At the HSE06 level, Te substituting for Sb (Te_{Sb}) in KSb (space group P2₁/c) (site 4e at 0.32 0.6 0.29) shows a (0/+) thermodynamic transition level above the valence band edge of 0.69 eV, a (0/+) thermodynamic transition level below the conduction band edge of 0.54 eV, a (−/0) thermodynamic transition level above the valence band edge of 0.96 eV and a (−/0) thermodynamic transition level below the conduction band edge of 0.27 eV.
At the r2SCAN with HSE06 band edges level, Mg on Sc's site in cubic Sc2O3 (space group Ia-3) (site 24d at 0.29 0 0.25) shows a (−/0) thermodynamic transition level above the valence band edge of 1.06 eV and a (−/0) thermodynamic transition level below the conduction band edge of 4.63 eV.
At the r2SCAN with HSE06 band edges level, Li substituting for Zn (Li_{Zn}) in ordered Mg₀.₂₅Zn₀.₇₅S (space group I-42m) (site 4d at 0 0.5 0.25) (remark: further charges may be stable) shows a (−/0) thermodynamic transition level above the valence band edge of 0.58 eV and a (−/0) thermodynamic transition level below the conduction band edge of 3.04 eV.
According to r²SCAN, the Y-Ti pair (Y_{Zr}–Ti_{Zr}) in baddeleyite (ZrO₂) has a (−/0) thermodynamic transition level above the valence band edge of 0.11 eV and a (2−/−) thermodynamic transition level above the valence band edge of 3.62 eV.
At the DD-RSH-CAM level, antisite Si on the Mg sublattice (Si_{Mg}) in HP-clinoenstatite MgSiO₃ (site 4e at 0 0.1 0.25) (remark: further charges may be stable) shows a (0/2+) thermodynamic transition level above the valence band edge of 6.25 eV and a (0/2+) thermodynamic transition level below the conduction band edge of 2.74 eV.
According to r2SCAN with HSE06 band edges, N substituting for S (N_{S}) in CuYTeS (space group P2₁/c) has a (−/0) thermodynamic transition level above the valence band edge of 0.01 eV and a (−/0) thermodynamic transition level below the conduction band edge of 1.12 eV.
At the HSE06 level, K substituting for Ba (K_{Ba}) in NbLaBa₂O₆ (space group C2/m) shows a (−/+) thermodynamic transition level above the valence band edge of 1.03 eV and a (−/+) thermodynamic transition level below the conduction band edge of 3.55 eV.
At the HSE06 level, a Se-site vacancy (V_{Se}) in K₂GeSe₃ (space group P-1) (site 2i at 0.37 0.81 0.92) (remark: further charges may be stable) shows a (+/2+) thermodynamic transition level above the valence band edge of 0.32 eV, a (+/2+) thermodynamic transition level below the conduction band edge of 2.34 eV, a (0/+) thermodynamic transition level above the valence band edge of 0.72 eV and a (0/+) thermodynamic transition level below the conduction band edge of 1.94 eV.
According to r²SCAN, the vacancy-As pair (V_{Si}–As_{Si}) in zinc-blende Si₀.₅Ge₀.₅ (space group F-43m) (an ordered alloy) (remark: As_Si–v_Si(-1) can rearrange into a lower defect; As_Si–v_Si(-2) can rearrange into a lower defect) has a (2−/−) thermodynamic transition level above the valence band edge of 0.58 eV.
At the HSE06 level, N vacancy in Zn2VN3 (space group Cmc21) (site 8b at 0.15 0.18 0.39) shows a (+/2+) thermodynamic transition level above the valence band edge of 0.93 eV, a (+/2+) thermodynamic transition level below the conduction band edge of 1.41 eV, a (0/+) thermodynamic transition level above the valence band edge of 1.56 eV and a (0/+) thermodynamic transition level below the conduction band edge of 0.79 eV.
According to DD-RSH-CAM, Cd on Mg's site in MgCd4S5 (space group R3m) has a (0/2+) thermodynamic transition level above the valence band edge of 0.26 eV and a (0/2+) thermodynamic transition level below the conduction band edge of 2.80 eV.
At the DD-RSH-CAM level, Li substituting for Zn (Li_{Zn}) in Ga₂ZnO₄ (space group Imma) (remark: further charges may be stable) shows a (−/0) thermodynamic transition level above the valence band edge of 1.02 eV and a (−/0) thermodynamic transition level below the conduction band edge of 3.86 eV.